{"compound": "KLa5C2Cl10", "space_group": "P2_1/c", "method": "r2SCAN+SOC", "r2SCAN band gap with spin-orbit coupling [eV]": 2.22}
{"compound": "C12H19NNiSi", "space_group": "P-1", "method": "r2SCAN+SOC", "r2SCAN band gap with spin-orbit coupling [eV]": 2.72}
{"compound": "Rb2KCaF5", "space_group": "P4/mmm", "method": "r2SCAN+SOC", "r2SCAN band gap with spin-orbit coupling [eV]": 6.12}
{"compound": "ordered CdGe0.5Si0.5P2", "space_group": "I-4", "method": "r2SCAN+SOC", "r2SCAN band gap with spin-orbit coupling [eV]": 1.61}
{"compound": "ordered PbZr0.75Ti0.25O3", "space_group": "Pm", "method": "r2SCAN+SOC", "r2SCAN band gap with spin-orbit coupling [eV]": 3.06}
{"compound": "Cs2Ba(O2)2", "space_group": "I-42d", "method": "r2SCAN+SOC", "r2SCAN band gap with spin-orbit coupling [eV]": 2.98}
{"compound": "RbY2AgS4", "space_group": "Cmcm", "method": "r2SCAN+SOC", "r2SCAN band gap with spin-orbit coupling [eV]": 1.68}
{"compound": "PbHSe", "space_group": "P2_1/c", "method": "r2SCAN+SOC", "r2SCAN band gap with spin-orbit coupling [eV]": 1.15}
{"compound": "Ge2TeS", "space_group": "P21/m", "method": "r2SCAN+SOC", "r2SCAN band gap with spin-orbit coupling [eV]": 0.57}
{"compound": "CaHgGa2Br8", "space_group": "R-3", "method": "r2SCAN+SOC", "r2SCAN band gap with spin-orbit coupling [eV]": 2.47}
{"compound": "Sr6Y2Al4O15", "space_group": "C2", "method": "r2SCAN+SOC", "r2SCAN band gap with spin-orbit coupling [eV]": 4.82}
{"compound": "C12H4B2Br2Cl4", "space_group": "C2/c", "method": "r2SCAN+SOC", "r2SCAN band gap with spin-orbit coupling [eV]": 2.11}
{"compound": "Cu6Hg3Sb4S12", "space_group": "R3", "method": "r2SCAN+SOC", "r2SCAN band gap with spin-orbit coupling [eV]": 0.40}
{"compound": "BaPbSn2Se4", "space_group": "P2/m", "method": "r2SCAN+SOC", "r2SCAN band gap with spin-orbit coupling [eV]": 0.16}
{"compound": "Sr2CuReN4", "space_group": "P2_1/m", "method": "r2SCAN+SOC", "r2SCAN band gap with spin-orbit coupling [eV]": 0.97}
{"compound": "FrLiZnSe2", "space_group": "I-4m2", "method": "r2SCAN+SOC", "r2SCAN band gap with spin-orbit coupling [eV]": 2.21}